DFT results

| crystal | symmetry | case | theory | remark | calculated largest eigenvalue gap in the neighborhood of the Fermi level [eV] | calculated energy of the lowest unoccupied state relative to the highest occupied state [eV] |
|---|---|---|---|---|---|---|
| strontium yttrium silver selenide (SrYAgSe3) | C2/m | neutral Se-site vacancy (V_{Se}) (next to 2 Sr and 3 Y), supercell size: 36 atoms | PBEsol | doubtful: it relaxed to a cell whose proportions differ from the given one's by over 8% | 0.705 | 0.705 |